Simulation summary

r²SCAN+D3(BJ)-ATM predicts that CdC2O4 (cadmium(II) oxalate) (P21/c) has a calculated widest gap near the Fermi level of 3.817 eV and a calculated gap between filled and empty levels of 3.817 eV.

SOGGA predicts that a freestanding sheet of ZnPbSeTe (P3m1) (1-layer slab) (remark: doubtful) has an electron affinity of 4.3 eV.

r2SCAN meta-GGA gives BaSiTe3 (P-1) (remark: doubtful) a hole mass (harmonic mean over directions) of 0.487 m_e.

HSE06 hybrid DFT gives the (100) Mo2WTa3 surface (Cmmm) (thickness t = 9.2 Å) (remark: doubtful: it includes the strain energy of another functional's geometry) a surface energy of 2.8 J/m².

HSE06 hybrid DFT predicts that lutetium at the titanium position (Lu_Ti) in rutile (titanium(IV) oxide) (substituted fraction x = 1/8) (remark: doubtful: a missing or small moment may come from starting with too little spin, or none) has a calculated widest gap near the Fermi level of 3.345 eV and a calculated gap between filled and empty levels of 0.000 eV. Measurements on undoped TiO2 (rutile, P42/mnm) find a band gap of 3.0 eV.

rev-vdW-DF2 gives the (010) MoWLa2C3 surface (Cm) (thickness t = 6.8 Å) a density of states within about 0.2 eV of the Fermi level of 0.605 states/eV per atom.

MACE-MPA-0 (machine-learned potential) gives AlGaHf (P4/nmm) an energy of formation of -0.4 eV per atom.

HSE06 hybrid DFT gives SrAl2Te4 (P4/nbm) a calculated widest gap near the Fermi level of 2.181 eV and a calculated gap between filled and empty levels of 2.181 eV.

DFT (PBEsol) predicts that Pb8Sc5Zr3 (Cm) has a density of states within about 0.4 eV of the Fermi level of 0.611 states/eV per atom and an energy of mixing from ScPb and ZrPb in the Pnma structure of -0.910 meV/atom.

DFT (PBEsol) gives the (100) surface of Nb3B4 (Immm) (4.7 Å film) a surface energy of 3.6 J/m².

r2SCAN meta-GGA gives CoSrTeO5 (C2/c) a volume of 14 Å³ per atom.

r2SCAN meta-GGA predicts that ReRb2I6 (Fm-3m) (remark: not the ground state) has an energy of formation of -1.0 eV per atom.

WC predicts that a thin (0001)-oriented layer of AlFe2 (approx. thickness: 10 Å, orientation: {111} (parent cubic basis), substitution: Co for outermost Fe) has a net moment of 1.3 μB per atom.

DFT (PBEsol) gives the (110) RhIr4Mo5 surface (P4/mmm) (thickness t = 7.7 Å) a surface energy of 3.5 J/m².

r2SCAN meta-GGA predicts that Ni3Fe2Mn5 (P4/mmm) (remark: doubtful: it relaxed to a cell whose proportions differ from the given one's by over 8%) has a lowest optical phonon at the zone centre (negative if imaginary) of 78.69 cm⁻¹.

SevenNet-l3i5 (machine-learned potential) gives Zr substituting for Ti in TiSi (Cmmm) (1 in 16) a substitution energy of 0.1 eV.

HSE12 predicts that MgSnZn2O4 (Cm) has a mean electron mass of 0.60 electron masses.

r2SCAN meta-GGA predicts that the (110) CuAu2Pd2 surface (C2/m) (thickness t = 10.6 Å) has a surface energy of 1.5 J/m².

HSE06 hybrid DFT gives the (110) Pd2YMg surface (P4/mmm) (thickness t = 7.1 Å) a calculated band gap of 0.0 eV.

HSE06 hybrid DFT predicts that sulfur at the boron position (S_B) (site 2 of 2) in AlNb2TaB8 (P6/mmm) (substituted fraction x = 1/32) has a density of states within about 0.4 eV of the Fermi level of 0.241 states/eV per atom.

DFT (PBEsol) predicts that the (110) surface of ScAu2Zn (Fm-3m) (4.6 Å film) has a density of states within about 0.2 eV of the Fermi level of 0.622 states/eV per atom.

r²SCAN+rVV10 gives Br substituting for O in Ni2GeO4 (Fd-3m) (1 in 16) a substitution energy of 5.0 eV.

r²SCAN+SOC predicts that molybdenum at the tungsten position (Mo_W) in WTi2C2 (R3m) (25% Mo-doped) has a density of states within about 0.4 eV of the Fermi level of 0.295 states/eV per atom.

DFT-LDA predicts that a neutral native titanium interstitial (Ti_i) in Mo3TiTe8 (P-6m2) (36-atom host supercell) has a density of states within about 0.4 eV of the Fermi level of 0.347 states/eV per atom.

HSE06 hybrid DFT predicts that a neutral zinc-on-silver antisite (Zn_Ag) in ZnAgAu2Sc2Mg2 (P-4m2) (32-atom host supercell) has a density of states within about 0.4 eV of the Fermi level of 0.424 states/eV per atom.

BEEF-vdW gives the (100) Al2GaV5 surface (I4/mmm) (thickness t = 7.3 Å) (remark: doubtful: it includes the strain energy of another functional's geometry) a surface energy of 2.0 J/m².

r2SCAN meta-GGA predicts that a neutral palladium vacancy (V_Pd) in InPdPtY (P63mc) (32-atom host supercell) has a mean outward shift of the defect site's first shell of neighbours of -0.014 Å and a largest shift of a host atom of 0.043 Å.

r2SCAN meta-GGA gives RhCo (P4/mmm) an energy of formation of 0.0 eV per atom.

DFT (PBEsol) predicts that the (10-11) GaSiO3 surface (P-31m) (thickness t = 10.1 Å) has an electron affinity of 3.8 eV.

DFT (PBEsol) predicts that a neutral lanthanum vacancy (V_La) in PtLa (Cmcm) (24-atom host supercell) has a density of states within about 0.4 eV of the Fermi level of 0.643 states/eV per atom.

HSE06 hybrid DFT gives manganese at the iron position (Mn_Fe) in Pd5Fe2 (P-1) (substituted fraction x = 1/8) (remark: doubtful: the cells may be in different spin or electronic states, so their differences needn't come from the stated change) a density of states within about 0.4 eV of the Fermi level of 0.350 states/eV per atom, a spin polarisation near the Fermi level of -42.07 %, a net spin moment of the cell of 33.49 μB and a largest spin moment on one atom of 4.420 μB.

r²SCAN+SOC gives PdIrRu (P3m1) a density of states within about 0.2 eV of the Fermi level of 1.018 states/eV per atom.